perovskite LuMnO3 was studied in r²SCAN+U, where its root-mean-square displacement of Lu along one axis at 0 K equals 0.031 Å, its root-mean-square displacement of Mn along one axis at 0 K equals 0.037 Å and its root-mean-square displacement of O along one axis at 0 K equals 0.054 Å. Within r2SCAN meta-GGA, YMn2Ge2 (space group #139) is found to have a root-mean-square displacement of Y along one axis at 0 K of 0.041 Å, a root-mean-square displacement of Mn along one axis at 0 K of 0.044 Å and a root-mean-square displacement of Ge along one axis at 0 K of 0.041 Å.